Calculated properties

SnHg₂STe₂ [Imm2] / r2SCAN / volume: 27.2 Å³/atom
V₂WFe [Fm3̄m] / OFR2 (remark: doubtful) / mean Fermi velocity: 2.611 10⁵ m/s
lithium hexafluorostannate (Li₂SnF₆) [P3̄1m] / r2SCAN / volume: 10.6 Å³/atom
full-Heusler MnCo₂Sn, +1.5% biaxial strain in the (111) plane / PBEsol / density of states within about 0.2 eV of the Fermi level: 0.347 states/eV per atom / mean Fermi velocity: 5.147 10⁵ m/s / spin polarisation near the Fermi level: 77.55 % / largest spin moment on one atom: 3.167 μB / energy relative to the unstrained cell: 6.958 meV/atom / mean in-plane stress, positive in tension: 5.634 GPa; vs expt.: unstrained MnCo2Sn (L2_1, Fm-3m): ordered moment 3.6 μB (for Mn)